DFT results

Calculations on an O atom (in MoO2; bonded to Mo, and to Rh of the surface) of the adsorbed product of the step MoO2Cl* → MoO2* + Cl* (earlier: MoO2Cl2 dissociates at its bond to Cl) on Rh(111) (clean surface) (coverage 1.01 per nm²) with r²SCAN+rVV10 (remark: the product may have lower forms) yield an O-Mo bond distance of 1.79 Å, an O–Rh bond length to the surface of 2.09 Å and a vertical position with respect to the top non-H surface atom prior to adsorption of 2.1 Å.